| Crystal | Symmetry | System | Method | Remark | Highest optical phonon frequency at Γ [cm⁻¹] |
|---|---|---|---|---|---|
| InGaSSe<sub>2</sub> | R3m, No. 160 | - | PBEsol+D3 | without LO-TO splitting | 396 |
| Sc2N | R-3m | - | rVV10 | without LO-TO splitting | 444 |
| BaCa | Cmmm | - | WC | without LO-TO splitting | 132 |
| ordered Mg<sub>0.5</sub>Zn<sub>0.5</sub>S<sub>0.5</sub>Se<sub>0.5</sub> | R3m, No. 160 | 1.5 GPa | r2SCAN | without LO-TO splitting | 398 |